{"compound": "GeB2As4O11", "space_group": "C2", "system": "(10-1) surface", "method": "DFT-r2SCAN", "γ_surf [J/m^2]": 0.62}
{"compound": "HfIrSn", "space_group": "P-62c", "system": "(10-11) surface", "method": "DFT-r2SCAN", "γ_surf [J/m^2]": 1.58}
{"compound": "TlNbI3Br2Cl", "space_group": "P1", "system": "(110) surface", "method": "r2SCAN+rVV10", "remark": "may be polar", "γ_surf [J/m^2]": 0.20}
{"compound": "defect chalcopyrite zinc aluminum telluride", "system": "(101) surface", "method": "DFT-r2SCAN", "γ_surf [J/m^2]": 0.46}
{"compound": "Li2LaGaSe4", "space_group": "I-42m", "system": "(211) surface", "method": "DFT-r2SCAN", "γ_surf [J/m^2]": 0.52}
{"compound": "W2IrAl2", "space_group": "I4/mmm", "system": "(105) surface", "method": "DFT-r2SCAN", "γ_surf [J/m^2]": 2.25}
{"compound": "HgGaAlSiAs4", "space_group": "I-4", "system": "(100) surface", "method": "DFT-r2SCAN", "γ_surf [J/m^2]": 0.63}
{"compound": "SrLa3Te4", "space_group": "Pm-3m", "system": "(100) surface", "method": "DFT-r2SCAN", "γ_surf [J/m^2]": 0.44}
{"compound": "TlBiTi2O6", "space_group": "R3m", "system": "(11-20) surface", "method": "DFT-r2SCAN", "γ_surf [J/m^2]": 0.40}
{"compound": "Cs2Ba3O", "space_group": "Pmmn", "system": "(010) surface", "method": "DFT-r2SCAN", "γ_surf [J/m^2]": 0.07}
{"compound": "Sr6CaBi2F10", "space_group": "Cmmm", "system": "(911) surface", "method": "DFT-r2SCAN", "γ_surf [J/m^2]": 0.50}
{"compound": "rock-salt SnP", "space_group": "Fm-3m", "system": "(111) surface", "method": "DFT-r2SCAN", "γ_surf [J/m^2]": 0.29}
{"compound": "TiWC2", "space_group": "P63/mmc", "system": "(10-13) surface", "method": "DFT-r2SCAN", "γ_surf [J/m^2]": 2.88}
{"compound": "TeS2", "space_group": "R-3m", "system": "(0001) surface", "method": "r2SCAN+rVV10", "γ_surf [J/m^2]": 0.15}
{"compound": "MoTc", "space_group": "P-3m1", "system": "(0001) surface", "method": "r2SCAN+rVV10", "γ_surf [J/m^2]": 3.33}
{"compound": "ZrSiO4", "space_group": "I41/amd", "system": "(110) surface", "method": "DFT-r2SCAN", "γ_surf [J/m^2]": 1.41}
{"compound": "Sr8Sb4SeS", "space_group": "I-4", "system": "(100) surface, another cut", "method": "r2SCAN+rVV10", "remark": "may be polar", "γ_surf [J/m^2]": 0.88}
{"compound": "Cs3Ag", "space_group": "P21/m", "system": "(10-1) surface", "method": "DFT-r2SCAN", "γ_surf [J/m^2]": 0.08}
{"compound": "Li2BeSnTe4", "space_group": "Pm", "system": "(11-1) surface", "method": "r2SCAN+rVV10", "γ_surf [J/m^2]": 0.34}
{"compound": "Nb2MoTcB6", "space_group": "Amm2", "system": "(001) surface", "method": "DFT-r2SCAN", "γ_surf [J/m^2]": 2.44}
{"compound": "zirconium monosilicide (ZrSi)", "space_group": "I41/amd", "system": "(114) surface", "method": "DFT-r2SCAN", "γ_surf [J/m^2]": 1.81}
{"compound": "Mg2SnTe4", "space_group": "I-4", "system": "(100) surface", "method": "r2SCAN+rVV10", "γ_surf [J/m^2]": 0.43}
{"compound": "CdZn3B6O13", "space_group": "R3m", "system": "(0001) surface", "method": "DFT-r2SCAN", "remark": "may be polar", "γ_surf [J/m^2]": 1.30}
{"compound": "L12 Ni3Pt", "space_group": "Pm-3m", "system": "(211) surface", "method": "DFT-r2SCAN", "γ_surf [J/m^2]": 2.23}